{"formula": "Co2PtNi4", "sg": "Imm2", "case": "(010) surface, 7.0 Å film", "xc": "PET-OMat-S (machine-learned potential)", "surface energy per unit area [J m-2]": 2.35}
{"formula": "Ba2SH2", "sg": "#164", "case": "(10-11)-oriented surface, 10.2-Å-thick slab", "xc": "DFT (r2SCAN)", "surface energy per unit area [J m-2]": 0.73}
{"formula": "Cu4Ag3", "sg": "#139", "case": "(100)-oriented surface, 4.2-Å-thick slab", "xc": "MACE-MPA-0 (machine-learned potential)", "surface energy per unit area [J m-2]": 1.12}
{"formula": "Au6AgIn3", "sg": "P21/m", "case": "(100) surface, 8.2 Å film", "xc": "hybrid DFT (HSE06)", "remark": "doubtful: it includes the strain energy of another functional's geometry", "surface energy per unit area [J m-2]": 0.58}
{"formula": "ilmenite-type MnNaCl3", "case": "(10-11)-oriented surface, 21.6-Å-thick slab", "xc": "PET-OMat-S (machine-learned potential)", "surface energy per unit area [J m-2]": 0.20}
{"formula": "Ni3Fe2Mn", "sg": "#12", "case": "(100)-oriented surface, 11.1-Å-thick slab", "xc": "DFT (PBEsol)", "remark": "doubtful", "surface energy per unit area [J m-2]": 2.98}
{"formula": "Zn4Pd2Y", "sg": "#136", "case": "(100)-oriented surface, 7.3-Å-thick slab", "xc": "r2SCAN+D3(BJ)-ATM", "surface energy per unit area [J m-2]": 1.73}
{"formula": "KHI2", "sg": "#140", "case": "(100)-oriented surface, 11.8-Å-thick slab", "xc": "vdW-DF3-opt1", "surface energy per unit area [J m-2]": 0.20}
{"formula": "MoSiC2", "sg": "#160", "case": "(11-20)-oriented surface, 6.2-Å-thick slab", "xc": "DFT (PBEsol)", "surface energy per unit area [J m-2]": 2.11}
{"formula": "Cu4AuSc5", "sg": "#123", "case": "(110)-oriented surface, 9.2-Å-thick slab", "xc": "PET-OMAD-S (machine-learned potential)", "surface energy per unit area [J m-2]": 1.22}
{"formula": "Al5Ni4Nb", "sg": "#123", "case": "(101)-oriented surface, 8.4-Å-thick slab", "xc": "HISS+SOC", "remark": "doubtful: it includes the strain energy of another functional's geometry", "surface energy per unit area [J m-2]": 2.52}
{"formula": "Mg2Y3Sc", "sg": "P4/mmm", "case": "(101) surface, 13.9 Å film", "xc": "DFT (r2SCAN)", "remark": "doubtful: the cells may differ in a second way, such as a distortion that only some of them made, so their differences needn't come from the stated change", "surface energy per unit area [J m-2]": 1.06}